Q: What does r2SCAN+rVV10 give for O-substituted ZrN(100) (7.2 N per nm² replaced, starting from the bare surface) (surface unit cell of 0.84 nm²) (remark: from a provisional projection)?
A: The average ICOHP of the O-Zr bonds for added O coordinated to 5 Zr is -2.68 eV and the mean O-Zr bond order (ICOBI) for added O bonded to 5 Zr is 0.35.